Calculated properties

| compound | space group | method | result |
|---|---|---|---|
| La2PdAu3Ge4 | P-4m2, #115 | DFT (r2SCAN) | density of states at the Fermi level with spin-orbit coupling 0.44 per eV per atom |
| MnPd4Au | C2/m | DFT (r2SCAN) | Mn 3d orbital occupancy per atom 5.4; band center ε_3d − E_F of occupied Mn states -3.03 eV; Pd 4d orbital occupancy per atom 9.4; band center ε_4d − E_F of occupied Pd states -2.36 eV; Au 5d orbital occupancy per atom 9.7; band center ε_5d − E_F of occupied Au states -4.40 eV |
| Ca3Cu4Al4 | I-43m, #217 | DFT (r2SCAN) | average partial charge on calcium by Bader partitioning 1.38 e; average partial charge on copper by Bader partitioning -2.05 e; average partial charge on aluminum by Bader partitioning 1.02 e |
| SrYGaS4 | P21/m | hybrid DFT (HSE06) | calculated minimum direct energy gap 2.79 eV; bandgap calculated with spin–orbit coupling (SOC) 2.59 eV |
| CrNi12Pt3 | P4/mmm, #123 | DFT (r2SCAN) | net magnetic moment μ 0.6 μ_B/atom |
| La4PdIn | F-43m | DFT (r2SCAN) | number of interstitial electrons per formula unit 0.03 |
| C16H19NO2 | P21, #4 | hybrid DFT (HSE06) | calculated band gap E_g 4.9 eV |
| Sr2ScWO6 | P21/c, #14 | r²SCAN+U | largest sphere-integrated spin magnetic moment 0.42 Bohr magnetons; altermagnetic stabilisation energy, min E_other − min E_AM -8.9 meV per magnetic atom |
| Pd4Au5In | P-1, #2 | DFT (r2SCAN) | In 5p orbital occupancy per atom 2.1; band center ε_5p − E_F of occupied In states -4.12 eV |
| ordered Mg0.5Zn0.5Hf2 | P4/mmm, #123 | DFT (r2SCAN) | wavelength at the reflectance minimum 480 nm; reflectance at the local minimum of the reflection spectrum 50 % |
| Y3Pd5Al | Imma, #74 | DFT (r2SCAN) | ρλ along the worst axis 21.6 ×10⁻¹⁶ Ω m² |
| Sr2Mg2Zn | C2/c, #15 | DFT (r2SCAN) | reflectivity (450 nm) 63 %; reflectivity (550 nm) 68 %; reflectivity (633 nm) 68 %; reflectivity (650 nm) 68 % |
| Na6VH8 | Fm-3m, #225 | DFT (r2SCAN) | volume 13 Å³ per atom |
| Y2SnSe4 | C2/m, #12 | hybrid DFT (HSE06) | calculated band gap E_g 1.2 eV |
| Ba3SrS4 | Cmmm | r²SCAN+rVV10 | electron DOS effective mass 0.80 m_0; CB effective density of states at 300 K 1.8e+19 cm^-3; energy separation to the next conduction band 0.03 eV; effective mass of holes 0.89 m_0; m_h* (DOS) 2.7 m_0; effective valence band density of states (300 K) 1.1e+20 cm^-3 |
| Ba2SnSbSe5 | Cmc21, #36 | r²SCAN+rVV10 | density of states at the Fermi level with spin-orbit coupling 0.17 per eV per atom |
| Y4MgIn3 | I4/mmm, #139 | DFT (r2SCAN) | reflectivity (450 nm) 58 %; reflectivity (550 nm) 56 %; reflectivity (633 nm) 59 %; reflectivity (650 nm) 59 % |
| BaSr2NbO5 | Immm, #71 | DFT (r2SCAN) | heat of formation -3.0 eV/atom |
| Y4Au2In5 | P2/m | DFT (r2SCAN) | unscreened plasma energy of the conduction electrons 4.10 eV; minimum unscreened ħω_p over polarizations 3.21 eV; lowest volume plasmon energy E_p 12.65 eV; −ε′/ε″ (633 nm) 0.11; solar absorptivity of the opaque material 39 %; visible light transmission (VLT) through a 10 nm film 27 % |
| Ni6GeSb | P4/mmm | DFT (r2SCAN) | bulk modulus K 200 GPa |
| HfCoRh4Zn2 | P4/mmm, #123 | DFT (r2SCAN) | density of states at the Fermi level with spin-orbit coupling 0.63 per eV per atom; SOC-corrected cohesive energy 4.88 eV/atom |
| Ti5AgGa3 | P63/mcm, #193 | DFT (r2SCAN) | mean Ti Bader volume 12.4 Å^3; mean Ag Bader volume 18.8 Å^3; mean Ga Bader volume 21.4 Å^3 |
| Y3ScZn2 | P4/mmm, #123 | DFT (r2SCAN) | absolute value of the nuclear quadrupole coupling constant of zinc 2.01 MHz; Zn NQR frequency ν_NQR (highest line) 0.602 MHz |
| CaY2Cu4Ga2 | C2/m | DFT (r2SCAN) | Im ε_inter at ħω = 0.5 eV 71; Im ε_inter at ħω = 0.75 eV 51; Im ε_inter at ħω = 1 eV 44; Im ε_inter at ħω = 1.25 eV 34; Im ε_inter at ħω = 1.5 eV 26; Im ε_inter at ħω = 2 eV 14 |